Calculated properties

When an O-site vacancy in Sr2P6O17 (P2_1) (lattice site 2a (0.46 0.52 0.56), growth environment most favourable for its incorporation) is calculated with r2SCAN with HSE06 band edges (remark: further charges may be stable), the defect formation energy at the valence band maximum (q = +2) is -4.10 eV, the defect formation energy at the valence band maximum (q = +1) is -0.84 eV and the defect formation energy at the valence band maximum (q = 0) is 1.11 eV.